MoN (molybdenum mononitride) (P63/mmc), dilute Ti replacing Mo / r2SCAN / E_sol at the solubility limit: -0.65 eV / ΔV on adding the solute: -1.5 Å³ per solute atom
Heusler Co2MnSi (Fm-3m), isolated Ca impurity / r2SCAN (remark: it replaces Mn) / E_sol at the solubility limit: 2.60 eV / ΔV on adding the solute: 8.4 Å³ per solute atom / magnetic moment m of the solute: -0.1 μB
FePd2 (I4/mmm), dilute Cu solute / r2SCAN (remark: it replaces Fe) / E_sol at the solubility limit: 0.07 eV / ΔV on adding the solute: -0.1 Å³ per solute atom
FeAl6 (Cmcm), dilute P solute / r2SCAN (remark: it replaces Al) / E_sol at the solubility limit: 2.04 eV / ΔV on adding the solute: -2.2 Å³ per solute atom